Computed values

At the DFT-PBEsol level, RbAlPBr (Cc) shows a cell volume per atom of 31 A^3/atom.